Computed values

Calculations on F diffusion into the Si-terminated C54-TiSi$_{2}$(111) surface (axes a < b < c, 1.5 F atoms/nm², from its most stable site on the surface to that up to 2.15 Å deep) with RPBE on rescaled rev-vdW-DF2 geometries (remark: not checked against measurements; the clean surface is partly reconstructed) yield an overall barrier height excluding zero-point energy of 3.41 eV.
With BEEF-vdW on rescaled rev-vdW-DF2 geometries, we obtain for outdiffusion of atomic oxygen at the aluminum/scandium-terminated Al$_{3}$Sc(111) surface (O_sub → O_ads between lowest-energy sites, starting depth ≤ 2.15 Å, weakest-bound of 4 adatoms per cell (4.6 nm⁻²), the rest coadsorbed) (remark: not checked against measurements) an overall barrier height excluding zero-point energy of 0.08 eV.
Calculations on the reaction O-TaCl4* + ZnEt2 → O-TaEtCl3* + ZnEtCl (ligand swap with a co-reactant; following O-H* + TaCl5 → O-TaCl4* + HCl; the grafted Ta is bonded to one O and one OH of the surface) on α-cristobalite SiO$_{2}$(101) with 4.9 single Si-OH groups per nm² (lateral cell area of 1.63 nm²) with HSE06-D3(BJ)//r2SCAN+rVV10 with a ωB97M-V cluster correction (remark: not checked against measurements; no saddle was found; the barrier from the intact adsorbed state is unknown) yield an overall activation energy, largest rise from any state to a later one, with desorption included of 0.83 eV.
With ωB97M-V//r2SCAN+rVV10, we obtain for the ligand transfer F* + HCOOH → HCOO* + HF, which hands HCOO to a top Hf atom (originally bonded to 5 F and 3 O) on F-covered monoclinic HfO$_{2}$($\bar{1}$11), 18.3 F atoms/nm² (A = 1.31 nm² per surface cell) (remark: r2SCAN+rVV10 missed its lab check on barriers; the product has a lower form; the saddle may be that of another motion; the starting site has a lower form; the surface is metastable, as it has a lower form) an overall energy barrier, desorption included (largest energy rise from any state to any later state) of 1.68 eV.
Calculations on the reaction Cl* + H* → HCl(g) (recombinative desorption) at two neighbouring top atoms (C-Cl and C-H) on otherwise H-covered (000$\bar{1}$) surface of 4H-SiC (lateral cell area of 0.98 nm²) with rev-vdW-DF2//r2SCAN+rVV10 (remark: r2SCAN+rVV10 missed its lab check on barriers; the saddle may be that of another motion) yield an overall activation energy, largest rise from any state to a later one, with desorption included of 3.61 eV.
With RPBE on rescaled rev-vdW-DF2 geometries, we obtain for near-surface H migration away from the bulk at stepped Mo(321) (H_sub → H_ads between lowest-energy sites, starting depth ≤ 2.15 Å, weakest-bound of 6 adatoms per cell (10.8 nm⁻²), the rest coadsorbed) (remark: not checked against measurements; a lower route may have been missed) an overall barrier height excluding zero-point energy of 0.25 eV.
Calculations on the etch step (*Si)2(*SiF)SiF → the surface without it + SiF2(g) (SiF2 leaving, with its neighbour's F) on Si(100)-(2×1) slab fully F-capped at the dimers, one F per dimer atom (A = 1.18 nm² per surface cell) with rev-vdW-DF2//r2SCAN+rVV10 (remark: r2SCAN+rVV10 missed its lab check on barriers; for the first to leave a perfect terrace; other bonds change too; the products lie above the transition state; the saddle covers only part of the step) yield an overall energy barrier, desorption included (largest energy rise from any state to any later state) of 4.13 eV.
Calculations on N out-diffusion at Al-terminated Al$_{3}$Ta(110) (from the preferred subsurface site in the top 2.15 Å to the preferred adsorption site, at 1.4 N atoms per nm²) with RPBE on rescaled rev-vdW-DF2 geometries (remark: not checked against measurements; a lower route may have been missed) yield an overall barrier height excluding zero-point energy of 0.77 eV.